| crystal | space group | case | functional | result | measured |
|---|---|---|---|---|---|
| ferroelectric LiTaO3 | R3c | (11-20) surface, 10.3 Å film | PBEsol | average nearest-neighbour interatomic distance 1.896 Å; height difference between the highest and lowest nuclei in the film 9.688 Å; closest atom–atom distance 1.795 Å | - |
| Al₃GaTe₂Se₂ | P3m1 | - | LDA | ΔEf -0.47 eV/atom | - |
| VMoGe₄ | P2₁/m | - | PBE | cell parameter a 6.377 Å; lattice parameter b 3.440 Å; lattice parameter c 8.622 Å; density 7.681 g/cc; average nearest-neighbour interatomic distance 2.587 Å; angle between the a and c axes of the conventional cell 90.04 ° | - |
| SnSb | - | (100) film, about 15 Å thick, with Si for the outermost Sn | PBEsol | average nearest-neighbour interatomic distance 2.910 Å; height difference Δz between the highest and lowest atoms 11.89 Å; nearest-neighbour separation between a substitutional atom and the host film 2.761 Å | - |
| body-centered cubic Mo(001) slab | - | 7.9 Å film | PBE | WF 3.94 eV | work function 4.53 eV (bcc, single crystal, (001) face) |
| TiNiGe(100) slab | Pnma | 6.1 Å film | PET-OMat-S (machine-learned potential) | surface formation energy 1.92 J/m2 | - |
| AlInB6N8 | Cm | - | PBEsol | excess enthalpy over a mechanical mixture of Pm AlB₃N₄ and Pm InB₃N₄ 17.48 meV/atom | - |
| monoclinic TaS3 | P21/m | Se substituting for S (site 6 of 9), 1 in 36 | optB88-vdW | electronic DOS in a window of about ±0.4 eV centered on the Fermi energy 0.126 states/eV per atom | - |